Formula  Case  Functional  Remark  E_seg relative to a substitutional site in bulk Al (negative if bound) [eV]
Ti at the Σ5 (210)[001] symmetric tilt grain boundary in fcc Al  substituting for Al 2.0 Å from the boundary plane, one solute atom per 0.89 nm²  r2SCAN  this method missed its lab check; may depend on the cell's size  0.40